Simulation summary

Q: What does r²SCAN on HSE06 geometries give for an Y atom occupying a Hf lattice site neighboring Li in an interstitial position in monoclinic HfO2 (charge state -1, total spin 1/2, approximate point group C1) (remark: this charge is never the stable one)?
A: The net spin magnetization summed over all Hf sites is 0.63 electrons, the net spin magnetization summed over all Li sites is 0.01 electrons, the net spin magnetization summed over all O sites is 0.37 electrons and the net spin magnetization summed over all Y sites is 0.00 electrons.